Computed values

According to HSE06-D3(BJ)//r2SCAN+rVV10 with a CCSD(T) cluster correction, the ligand transfer F* + CCl4 → Cl* + CFCl3, which hands Cl to a top Si atom (originally bonded to 3 O and 1 F) on amorphous SiO₂ with 4.1×10¹⁴ F atoms/cm² (cell area 1.45 nm²) (remark: not checked against measurements; one patch of a glass that a learned potential made; the surface is metastable, as it has a lower form) has a binding energy of the reactant on the surface before reaction (negative if bound) of -0.55 eV, a net reaction energy including product desorption, relative to the separated reactants of 0.46 eV, an energy of the adsorbed products relative to the separated reactants, before desorption of 0.28 eV and a desorption energy of the gaseous reaction product of 0.19 eV.